DFT results

| formula | case | theory | remark | result |
|---|---|---|---|---|
| inward diffusion of O at the TiN(100) surface | O coverage 1.4 atoms/nm², from the most stable surface site to the most stable subsurface site up to 2.15 Å deep | RPBE + harmonic transition-state theory on rescaled rev-vdW-DF2 geometries and vibrations | not checked against measurements | log10 of the rate coefficient in 1/s at 200 °C -23.5; log10 of the rate coefficient in 1/s at 300 °C -17.1; log10 of the rate coefficient in 1/s at 400 °C -12.7 |
| amorphous Ga-Zn oxide (Ga:Zn = 1:2) | Zn atom (bonded to 3 O; to 4 O without the defect; 1.45 Å from the defect) at an O vacancy (charge 0; the missing O was bonded to 4 Zn; nearest metals Zn at 1.4 Å, Zn at 1.4 Å, Zn at 1.7 Å, Zn at 3.1 Å and Zn at 3.4 Å) | r2SCAN | not checked against measurements; a learned potential made the glass; with the core hole its sign may differ | ΔEB(Zn 1s, initial state) with respect to the pristine-film Zn average 0.56 eV; initial-state Zn 1s core-level shift (CLS) from the same atom's binding energy in the pristine structure 0.50 eV |
| interstitial O near the interface of amorphous Al2O3 on amorphous InGaZnO4 | 6.0 Å into the amorphous InGaZnO4 from interface 2, bonded to 2 O at charge +2, bonded to 1 Ga + 3 In + 1 Zn at charge -2 | HSE06 | one site in one model; a metastable level; the defect moves or rebonds away from this site; not converged with the cell's size; this method missed its lab check; includes rebonding | vertical transition level relative to the a-InGaZnO4 valence band maximum, q = +1 → 0 3.19 eV; lattice relaxation energy following the vertical +1 → 0 transition 2.15 eV; 1D configuration coordinate offset ΔQ, charge states +1/0 20.8 amu^½ Å |
| SiH3Cl adsorbed on Si-terminated MnP-type RhSi(011) (axes b < a < c) precovered with 4.4 PF3 per nm² | in-plane cell area 1.58 nm² | RPBE//rev-vdW-DF2 | the same calculation in rev-vdW-DF2 missed its lab check on clean surfaces; an adsorbed state may be short-lived | ΔE_ads (negative for stable adsorption) 0.30 eV |
| Ni(iPr-amd)2* → Ni(CH3CH(CH3)NC(CH3)NC(CH3)CH3)(iPr-amd)* + H* on the mixed Al/Ni-terminated NiAl(110) surface bearing 3.0 C2H5 per nm² | 1.64 nm² cell, iPr-amd: N,N'-diisopropylacetamidinate | optB88-vdW//rev-vdW-DF2 | the same calculation in rev-vdW-DF2 missed its lab check on clean surfaces' barriers | forward activation barrier from the adsorbed reactant 1.20 eV; transition-state level on the energy profile, with the gas-phase reactant as zero -0.67 eV |
| ZnSe | P incorporated on the Se sublattice (P(Se)), ground-state structure at each charge state q | HSE06 | a charge isn't stable at this strain; not checked against measurements | (0/-1) charge transition level above the VBM at +1.5% hydrostatic volume change 0.366 eV; defect level (0/-1) above Ev with +2% biaxial strain in the (001) plane, in the energetically preferred orientation 0.322 eV; CTL (0/-1) from the valence band edge at +1% strain, [110] uniaxial loading, most favourable orientation 0.347 eV |
| SiO2/GaN (polar faces) | Ga atom (bonded to 2 O at 1.78 to 2.04 Å and 2 N at 1.91 to 1.92 Å; 2.0 Å from the defect's centre; 0.7 Å into the GaN from the interface at the Ga face (0001) of GaN) at an N vacancy (charge 0; spin moment 1 μB; 1.3 Å into the GaN from the interface at the Ga face (0001) of GaN) in a stack | PBEsol ΔSCF on HSE06 geometries | atoms' shifts narrowly missed their lab check; one small model of the interface; the mean of any spin-split line; atoms move off their sites | ΔBE (Ga 2p, same atom, with defect minus without) 0.33 eV |
| bare (0001)-oriented ruthenium surface | ordered monolayer of the amine C18H39N (R-NH2 → RNH2*, R = octadecyl), packing density 3.97 molecules/nm², 1 per supercell | rev-vdW-DF2 | - | number of gauche dihedrals in the tail chains 0 per cell; average number of molecule–surface bonds 1 per molecule; bond distance between the adsorbate N and the surface Ru 2.24 angstrom |